Calculated properties

r2SCAN ΔSCF on r2SCAN+rVV10 geometries run on bare Ti(0001), surface Ti atom (bonded to H and 10 Ti, and to O and C of the adsorbate; 0.1 Å above the adsorbate-free surface's top heavy atom) beside reacted acetylacetone (enol) (split into C5H7O (on Ti), O (on Ti) and H (on Ti)), coverage 0.84 per nm² (remark: its lab check passed, but had no case like this; other products may be lower) finished: Ti 2p3/2 binding energy (referenced to the Fermi level, calibrated to one measured line) = 453.89 eV, Ti 2p3/2 chemical shift referenced to the substrate's own Ti 2p3/2 line = 0.16 eV, ΔBE_initial(Ti 2p3/2) vs. substrate peak = 0.30 eV, Ti 2p3/2 final-state shift vs. the substrate line = -0.14 eV
RPBE ΔSCF on r2SCAN+rVV10 geometries run on bare TiN(100), surface Ti atom (bonded to 5 N, and to B of the adsorbate; level with the adsorbate-free surface's top heavy atom) beside the adsorbed product of the step B2H6 → H* + B2H5* (B2H6 dissociates at its B-H bond), coverage 0.86 per nm² (remark: its lab check passed, but had no case like this; its calibration, in a metal, may not carry over; the product may have lower forms) finished: Ti 2p3/2 binding energy (referenced to the Fermi level, calibrated to one measured line) = 454.83 eV
HSE06 ΔSCF on r2SCAN+rVV10 geometries run on chlorinated rutile TiO2(110), with 2.6 terminal Cl and 2.6 bridging Cl per nm², surface Ti atom (bonded to 5 O, and to O of the adsorbate; 2.6 Å below the adsorbate-free surface's top heavy atom) beside intact adsorbed MeOH, coverage 0.87 per nm² (remark: its lab check passed, but had no case like this; its calibration, in a metal, may not carry over; less sure, as electrons probably drifted into a level that the hole pulls down; less sure for a transition metal in a compound) finished: Ti 2p3/2 binding energy (referenced to the vacuum level of the adsorbate-free surface, calibrated to one measured line) = 464.84 eV
r2SCAN ΔSCF on r2SCAN+rVV10 geometries run on Ir(111) with one fcc-bound O atom per four top-layer Ir atoms (2×2 periodicity), Ti atom (bonded to 4 O, and to O of the surface) of intact adsorbed Ti(OMe)4, adsorbate coverage of 0.98 per nm² (remark: its lab check passed, but had no case like this; its calibration, in a metal, may not carry over; a bond of the surface opens; less sure for a transition metal in a compound) finished: Ti 2p3/2 binding energy (referenced to the Fermi level, calibrated to one measured line) = 455.85 eV
PBEsol ΔSCF on r2SCAN+rVV10 geometries run on clean C54 TiSi2(001) surface, surface Ti atom (bonded to 7 Si, and to N and Ti of the adsorbate; 0.2 Å above the adsorbate-free surface's top heavy atom) beside reacted Ti(NEtMe)4 (split into C9H24N3Ti (on Si and Ti) and C3H8N (on Ti)), adsorbate coverage of 0.64 per nm² (remark: its lab check passed, but had no case like this; the thin slab distorts; the surface is metastable, as it has a lower form; its calibration, in a metal, may not carry over; other products may be lower) finished: Ti 2p3/2 binding energy (referenced to the Fermi level, calibrated to one measured line) = 454.14 eV
PBEsol ΔSCF on r2SCAN+rVV10 geometries run on bare wurtzite ZnO(10-10), Ti atom (in Cl2Ti; bonded to 2 Cl, and to 4 O of the surface) of the adsorbed product of the step TiCl3* → TiCl2* + Cl* (earlier: TiCl4 dissociates at its bond to Cl), coverage 0.75 per nm² (remark: its lab check passed, but had no case like this; its calibration, in a metal, may not carry over; the product may have lower forms; less sure, as electrons probably drifted into a level that the hole pulls down; less sure for a transition metal in a compound) finished: Ti 2p3/2 binding energy (referenced to the vacuum level of the adsorbate-free surface, calibrated to one measured line) = 462.24 eV
r2SCAN ΔSCF on r2SCAN+rVV10 geometries run on Al(111) (clean surface), Ti atom (in Cl3Ti; bonded to 3 Cl, and to 4 Al of the surface) of the adsorbed product of the step TiCl4 → TiCl3* + Cl*, adsorbate coverage of 0.91 per nm² (remark: its lab check passed, but had no case like this; its calibration, in a metal, may not carry over; the product may have lower forms; less sure for a transition metal in a compound) finished: Ti 2p3/2 binding energy (referenced to the Fermi level, calibrated to one measured line) = 453.84 eV
r2SCAN ΔSCF on r2SCAN+rVV10 geometries run on Mo(110) (clean surface), Ti atom (in Br4Ti; bonded to 4 Br, and to 4 Mo of the surface) of reacted TiBr4 (split into Br2Ti (on Mo) and 2 × Br (on Mo)), adsorbate coverage of 0.89 per nm² (remark: its lab check passed, but had no case like this; its calibration, in a metal, may not carry over; other products may be lower; less sure for a transition metal in a compound) finished: Ti 2p3/2 binding energy (referenced to the Fermi level, calibrated to one measured line) = 454.20 eV
r2SCAN ΔSCF run on monoclinic ZrO2(010) sandwiched between TiN(001) electrodes with an excess of 5.5 O atoms/nm², Ti atom (bonded to 5 N at 1.98 to 2.47 Å, 1 O at 2.02 Å and 1 F at 2.05 Å; bonded to the added F; 0.3 Å outside the electrode's outer plane) at interstitial F (2.1 Å into the monoclinic ZrO2(010) from the electrode's outer plane) in a stack (remark: atoms' shifts narrowly missed their lab check; one small model of the interface; includes a wider rearrangement of the stack) finished: Ti 2p3/2 BE (vs. E_F, calibrated to one measured line) = 456.24 eV, Ti 2p core-level shift relative to the mean binding energy inside the defect-free electrode = 1.19 eV